Simulation summary

compound  method  remark  result
a-Zr₀.₅₄La₀.₂₅Si₀.₂₁Ox  r2SCAN+rVV10  a learned potential made the glass  mass density (ρ) 5.082 g/cm3; Young's modulus E 100.167 GPa; average cation coordination number 6.096; avg. bond length 2.179 angstrom; formation energy relative to the pure elements -3.553 eV atom⁻¹
a-Ge–Te–Se (26 at.% Ge, 39 at.% Te and 35 at.% Se)  r2SCAN+rVV10  a learned potential made the glass; its conductivities tend to be high  minimum thermal conductivity κ_min at 300 K from the Cahill model 0.25 W/mK; high-temperature amorphous limit of thermal conductivity (Cahill–Pohl) 0.25 W/mK; longitudinal acoustic velocity 2.20 km s⁻¹; transverse sound velocity 1.21 km s⁻¹
amorphous Ge18Te52S30  r2SCAN+rVV10  a learned potential made the glass; the alloy has partly unmixed; this method failed its lab check; its conductivities tend to be low  Allen-Feldman thermal conductivity at 100 K 0.120 W/mK; Allen-Feldman thermal conductivity at 150 K 0.127 W/mK; Allen-Feldman thermal conductivity at 200 K 0.130 W/mK; Allen-Feldman thermal conductivity at 250 K 0.132 W/mK; Allen-Feldman thermal conductivity at 400 K 0.134 W/mK; Allen-Feldman thermal conductivity at 500 K 0.134 W/mK
a-P–Te–Se (13 at.% P, 76 at.% Te and 11 at.% Se)  r2SCAN+rVV10  a learned potential made the glass  mass density (ρ) 5.358 g/cm3; Young's modulus E 19.279 GPa; mean coordination number 2.320; avg. bond length 2.701 angstrom; formation energy relative to the pure elements 0.125 eV atom⁻¹
a-Si-Al-O-N (cation ratio Si:Al = 65:35, N/(N+O) = 0.53)  r2SCAN+rVV10  a learned potential made the glass  average Z*(Al) 2.78 e; average Z*(N) -2.26 e; average Z*(O) -1.93 e; average Z*(Si) 3.20 e
a-Si₀.₆₆Al₀.₁₄Ti₀.₁₂B₀.₀₈Ox  r2SCAN+rVV10  a learned potential made the glass; this method failed its lab check; its conductivities tend to be low  Allen-Feldman thermal conductivity at 100 K 0.441 W/mK; Allen-Feldman thermal conductivity at 150 K 0.613 W/mK; Allen-Feldman thermal conductivity at 200 K 0.732 W/mK; Allen-Feldman thermal conductivity at 250 K 0.819 W/mK; Allen-Feldman thermal conductivity at 400 K 0.975 W/mK; Allen-Feldman thermal conductivity at 500 K 1.03 W/mK
a-Si-Sr-Ca-Al-O-N (cation ratio Si:Sr:Ca:Al = 57:20:15:8, N/(N+O) = 0.51)  r2SCAN+rVV10  a learned potential made the glass  mass density (ρ) 3.262 g/cm3; Young's modulus E 107.516 GPa; average cation coordination number 4.835; avg. bond length 2.115 angstrom; formation energy relative to the pure elements -2.161 eV atom⁻¹
a-Ge–Sb–Te (14 at.% Ge, 36 at.% Sb and 50 at.% Te)  r2SCAN+rVV10  a learned potential made the glass  harmonic specific heat at 500 K 0.210 J/(g K); harmonic specific heat at 600 K 0.210 J/(g K)